Computed values

Compound; System; Method; Remark; Result
gallium nitride (GaN); B(Ga)–Mn(Ga) center, charge +1, spin 3/2, about C1 symmetry, nucleus: Ga with 4 N at 1.94 to 1.98 Å, 3.12 Å from the atom with the most spin; HSE06; the isotropic part lacks core polarization; "smallest-magnitude principal value of the ⁶⁹Ga hyperfine tensor 25.3 MHz; ⁶⁹Ga principal hyperfine coupling constant (second largest in magnitude) 25.8 MHz; ⁶⁹Ga A-tensor eigenvalue of largest magnitude 30.2 MHz"
the sublimation 1/2 Hf2(C6H15NSi)2(NMe2)4(s) → HfC10H27N3Si(g) (C6H15NSi has SMILES CC(C)(C)[Si](C)(C)[N-2]); molecular crystal, space group P21/c, 2 formula units per primitive cell; rev-vdW-DF2; this method missed its lab check on differences between like compounds; zero-point contribution to ΔH_sub -1.9 kJ/mol
the reaction RuH(PF3)4* → Ru(PF3)4* + H* on Al/Ru-terminated RuAl(110); -; rev-vdW-DF2; "this method missed its lab check; the barrier may be too low, as DFT didn't follow the whole path"; forward barrier Ea,fwd, referenced to the adsorbed reactant 0.23 eV
amorphous Ga-Zn mixed oxide with a molar Ga-to-Zn ratio of 2:1; Zn atom (bonded to 4 O at 1.92 to 2.01 Å), defect-free, melt-quenched sample 8; r²SCAN with semicore states; "such values missed their lab check; a learned potential made the glass"; ⁶⁷Zn NQCC (C_Q) 20.3 MHz